First-principles data

- PdRuSi2 (P4/mmm): LDA (VWN) near-Fermi-level density of states (DOS, window half-width ≈ 0.2 eV) 0.445 states/eV per atom, average band velocity magnitude at EF 5.192 10⁵ m/s